| crystal | system | method | IAO charge on Pd [e] | intrinsic atomic orbital charge on the ethylenediaminetetraacetate ligand [e] |
|---|---|---|---|---|
| [Pd(C₁₀H₁₂N₂O₈)]2- (solvent: water) | square planar, singlet, ligand bound by 2 amine N and 2 carboxyl O; ligand, in any protonation state: ethylenediaminetetraacetate | ωB97M-V/SMD//B3LYP-D4 with no outer waters | 0.88 | -2.88 |